DFT results

| crystal | symmetry | case | method | remark | result |
|---|---|---|---|---|---|
| zinc-blende GaAs | F-43m | As on Ga's site next to O on As's site, in its lowest form at each charge | HSE06 | - | ΔEf (q = -1, EF = E_VBM) at a hydrostatic volume change ΔV/V0 = -1.5% -103 meV; E_f(ε) − E_f(0) for charge state q = -1 with EF at the VBM, biaxial strain ε = -2% in the (001) plane, most favorable orientation -506 meV; change in defect formation energy at -1% strain under uniaxial stress along [110] for charge state -1, most favorable orientation, Fermi level at the VBM -209 meV; change in defect formation energy at +1% strain under uniaxial stress along [110] for charge state -1, most favorable orientation, Fermi level at the VBM -66 meV |
| wurtzite ZnO | P63mc | K on Zn's site, in its lowest form at each charge | HSE06 | not checked against measurements | change in defect formation energy at -1.5% volumetric strain under hydrostatic deformation, charge state 0 198 meV; change in defect formation energy at +1.5% volumetric strain under hydrostatic deformation, charge state 0 -197 meV; strain-induced shift in formation energy under -2% in-plane biaxial strain on (001), charge state q = 0 277 meV; strain-induced shift in formation energy under +2% in-plane biaxial strain on (001), charge state q = 0 -324 meV; change in defect formation energy at -1% strain under uniaxial stress along [100] for charge state 0, most favorable orientation 33 meV; change in defect formation energy at +1% strain under uniaxial stress along [100] for charge state 0, most favorable orientation -50 meV |